Calculated properties

SiGe in Ama2, (100) surface, 9.8 Å film, hydrogen-capped | GGA-PBEsol | electron affinity: 3.6 eV
AgBiO2 in C2/m, (010)-oriented surface, slab thickness = 5.3 Å | HSE | theoretical band gap: 2.2 eV
Mo6C5 in C2/m | GGA-PBE | density of states within about 0.4 eV of the Fermi level: 0.604 states/eV per atom
PtNiGe2 in Pmn21, (100) surface, 7.2 Å film | GGA-PBEsol | work function: 4.8 eV
FePt2Hg in P4/mmm, (110)-oriented surface, slab thickness = 6.1 Å | GGA-PBE | mean distance to the nearest neighbour: 2.673 Å | distance between the film's outermost nuclei: 5.068 Å | shortest distance between two atoms: 2.557 Å
orthorhombic lanthanum dititanate in Cmc21, yttrium on the lanthanum site (7-fold site), 1-in-8 replacement | PBE0+D3(BJ) | theoretical widest gap near the Fermi level: 5.334 eV | theoretical gap between filled and empty levels: 5.334 eV [experiment: undoped La2Ti2O7 (monoclinic perovskite, P21): band gap = 3.8 eV]
Be4SeS3 in P-43m | GGA-PBEsol (remark: doubtful: it includes the strain energy of another functional's geometry) | energy of mixing from BeSe and BeS in the F-43m structure: 11.44 meV/atom
ordered PbTe0.5S0.5 in R-3m, (11-20)-oriented surface, slab thickness = 4.4 Å | GGA-PBEsol | electron affinity: 3.4 eV